r²SCAN+rVV10 predicts that the CoPS(010) surface (space group Pmn2_1, No. 31) (film 4.4 angstroms in thickness) (remark: doubtful) has a work function of 5.3 eV.